{"formula": "Pm-3m NiAl(111) contact on R-3c LaAlO3(0001)", "xc": "r2SCAN+rVV10 with HSE06 band edges", "remark": "this method failed a lab check: a barrier's change between two metals on one substrate", "Schottky barrier Φ_n [eV]": 0.966, "Schottky barrier Φ_p [eV]": 4.28}
{"formula": "P-6m2 GaSe(0001)/P21/c LaVO4(010) heterojunction, lattice match 2", "xc": "r2SCAN+rVV10 with HSE06 band edges", "valence band offset ΔE_v (positive if lower in LaVO4) [eV]": 2.61, "conduction band offset ΔE_c (positive if lower in LaVO4) [eV]": -0.731}
{"formula": "Al4 Ir1 Ni8 Pt1 Ti2", "sg": "Pmmm", "xc": "r2SCAN meta-GGA", "calculated E_gap [eV]": 0.0}
{"formula": "Bi/CdSe(10-10) Schottky junction", "xc": "r2SCAN with HSE06 band edges", "remark": "this method failed a lab check: a barrier's change between two contacts on one III–V crystal; this method failed a lab check: a barrier's change between two nitrides or other such compounds on Si or Ge", "Schottky barrier Φ_n [eV]": 0.195, "Schottky barrier Φ_p [eV]": 1.22}
{"formula": "Ta3WNiSi", "sg": "Cmm2", "xc": "DFT (PBEsol)", "G-modulus [GPa]": 142, "Young's modulus E [GPa]": 359}
{"formula": "Hf3 O8 Pd1", "sg": "P2", "xc": "r2SCAN meta-GGA", "G-modulus [GPa]": 78, "Young's modulus E [GPa]": 205}
{"formula": "F-43m SiGe(110)/P213 RuSi(110) heterojunction", "xc": "r2SCAN+rVV10 with HSE06 band edges", "valence band offset ΔE_v (positive if lower in RuSi) [eV]": 0.00429, "conduction band offset ΔE_c (positive if lower in RuSi) [eV]": 0.316}
{"formula": "Cmcm YGe3(001)/F-43m BAs(111)B", "xc": "r2SCAN+rVV10", "closest atomic contact across the interface [Å]": 2.00, "interface dipole [eV]": -1.14}
{"formula": "Fm-3m KBr(110)/P63mc CdSe(10-10), lattice match 2", "xc": "r2SCAN+rVV10", "ideal work of separation [J/m^2]": 0.283, "closest atomic contact across the interface [Å]": 2.72, "interface dipole [eV]": -1.37}
{"formula": "P-6m2 WC(10-10)/P4/mmm MnPt(001)", "xc": "r2SCAN+rVV10", "ideal work of separation [J/m^2]": 4.76, "closest atomic contact across the interface [Å]": 2.07, "contact potential difference [eV]": 1.08}
{"formula": "I4/mmm In(101) contact on Fm-3m Be2C(111)", "xc": "r2SCAN+rVV10 with HSE06 band edges", "remark": "this method failed a lab check: a barrier's change between two metals on one substrate", "Schottky barrier Φ_n [eV]": 1.22, "Schottky barrier Φ_p [eV]": 0.687}
{"formula": "junction between AlxGa1−xN (x = 0.125) and InxGa1−xN (x = 0.3125), (0001) orientation, at the in-plane lattice constant of In0.125Ga0.875N", "xc": "HSE06+SOC", "conduction band offset ΔE_c (positive if lower in Al0.125Ga0.875N) [eV]": -0.880, "calculated band gap of Al0.125Ga0.875N [eV]": 3.25}
{"formula": "I41/amd Mo2N(001)/P63/mmc MoTe2(0001)", "xc": "r2SCAN+rVV10", "remark": "this method failed a lab check: work of separation", "ideal work of separation [J/m^2]": 1.33}
{"formula": "Fm-3m Al(111)/P63/mmc Li3P(0001)", "xc": "r2SCAN+rVV10", "remark": "this method failed a lab check: work of separation", "ideal work of separation [J/m^2]": 0.717}
{"formula": "Pm-3m FeCo(110)/C2/c NdB3O6(10-1)", "xc": "r2SCAN+rVV10", "closest atomic contact across the interface [Å]": 2.05, "interface dipole [eV]": 1.21}
{"formula": "D022 NbAl3", "xc": "r2SCAN meta-GGA", "density [g/cm^3]": 4.58, "energy above the convex hull of competing phases [meV/atom]": -79, "atomisation energy per atom [eV per atom]": 4.78, "DOS at E_F [per eV per atom]": 0.13, "observed": "NbAl3 (DO22, I4/mmm): density 4.5 g/cm³ (approximate)"}